Simulation summary

initially clean Rh(111) after adsorption of 24.1 O atoms per nm², 0.75 nm² cell by r²SCAN+rVV10 (remark: a rebuilt layer, which a real surface needn't reach; r2SCAN+rVV10's magnetism here may be an artefact) -> mean q_Bader(Rh) before modification, lifted surface Rh bonded to 4 added O atoms -0.05 e, mean Bader charge after the modification, lifted surface Rh bonded to 4 O of the added atoms 1.12 e, mean length before the modification step of the back bonds to rhodium that remain intact, at a lifted surface rhodium atom bonded to 4 of the added oxygen atoms 2.678 Å, post-modification mean bond distance of intact back bonds to Rh for lifted surface Rh coordinated by 4 added O 2.852 Å
reconstructed hydroxylated tetragonal SrTiO3(001) with SrO termination, μ2-OH bridging two Sr plus lattice OH, after substitution of 3.3 OH/nm² by Br, 1.21 nm² cell by r²SCAN+rVV10 -> mean Bader charge before modification of surface Sr bonded to 1 Br of the added atoms 1.63 e, mean net atomic charge (Bader) after modification, surface Sr with 1 added Br neighbors 1.62 e, mean d(Sr–O) of intact back bonds, pre-modification, surface Sr receiving 1 added Br 2.613 Å, ⟨d(Sr–O)⟩ of the intact back bonds after modification for surface Sr bonded to 1 of the added Br atoms 2.619 Å